Computed values

Within DFT (PBEsol), beta-tin germanium is found to have a DOS within ~0.2 eV of EF of 0.393 states/eV per atom, a mean Fermi velocity ⟨vF⟩ of 13.64 10⁵ m/s and a relative energy (diamond lattice taken as zero) of 149.9 meV per atom.